Computed values

Within transition-state theory on RPBE//r²SCAN+rVV10, the reaction O-Co(C5H5)* + N2H4 → O-Co(NHNH2)* + CpH (co-reactant's ligand exchange; following O-H* + CoCp2 → O-Co(C5H5)* + CpH; the grafted Co is bonded to one O and one OH of the surface) on α-cristobalite SiO2(101) with single silanols (one OH per surface Si) at 4.9 per nm² (1.63 nm² cell) (remark: r2SCAN+rVV10 missed its lab check on barriers; a lower path may exist; a spin crossing wasn't calculated; the products lie above the transition state; the reference surface isn't in its lowest form) is found to have a base-10 logarithm of the rate constant (s⁻¹) at 100 °C, with the adsorbed state as the initial state of -4.5, a base-10 logarithm of the rate constant (s⁻¹) at 200 °C, with the adsorbed state as the initial state of -0.9, a base-10 logarithm of the rate constant (s⁻¹) at 300 °C, with the adsorbed state as the initial state of 1.5 and a base-10 logarithm of the rate constant (s⁻¹) at 400 °C, with the adsorbed state as the initial state of 3.2.
Within transition-state theory on rev-vdW-DF2//r²SCAN+rVV10, the reaction PCl2* → PCl* + Cl* (decomposition of an adsorbed fragment; the group's Cl moves to a surface Ge atom that is two bonds from its site, and its P atom bonds to a surface Ge atom that is bonded to its site) at neighbouring atoms of two dimers in one row (Ge-PCl2 and Ge-Cl) on otherwise clean Ge(001)-2×1 (2.56 nm² cell) (remark: r2SCAN+rVV10 missed its lab check on barriers; a spin crossing wasn't calculated) is found to have a log₁₀ of the first-order rate constant for barrier crossing at 300 °C, in s⁻¹ of 7.8, a log₁₀ of the first-order rate constant for barrier crossing at 400 °C, in s⁻¹ of 8.5 and a log₁₀ of the first-order rate constant for barrier crossing at 500 °C, in s⁻¹ of 9.1.
Within transition-state theory on r²SCAN+rVV10, the reaction N-AlEt2* + NH3 + NH3 → N-AlEt(NH2)* + C2H6 + NH3 (co-reactant's ligand exchange; following N-H* + AlEt3 → N-AlEt2* + C2H6; the grafted Al is bonded to one N and two NH2 of the surface) on (0001) surface of β-Si3N4 covered with NH2 (6.0 nm⁻²) and NH (6.0 nm⁻²) (1.50 nm² cell) (remark: this method missed its lab check on barriers; other bonds change too) is found to have a log_10 k(100 °C) for barrier crossing by the adsorbed reactant (k in s⁻¹) of -3.2, a log_10 k(200 °C) for barrier crossing by the adsorbed reactant (k in s⁻¹) of 0.1, a log_10 k(300 °C) for barrier crossing by the adsorbed reactant (k in s⁻¹) of 2.2 and a log_10 k(400 °C) for barrier crossing by the adsorbed reactant (k in s⁻¹) of 3.7.